DFT results

* a-HfO<sub>2</sub> with a surface OH coverage of 6.7 per nm², reaction C11H19O2* + H2O → Hthd + OH* at a full inhibitor layer of 2,2,6,6-tetramethyl-3,5-heptanedione (enol) (bound by Hthd + OH* → C11H19O2* + H2O; 1.7 per nm²), supercell area of 1.19 nm²: r2SCAN+rVV10 (remark: crowded by its periodic images; one patch of a glass that a learned potential made) QTAIM charge of the reacting Hf atom at the transition state 2.72 e, QTAIM charge of the reacting H atom at the transition state 0.65 e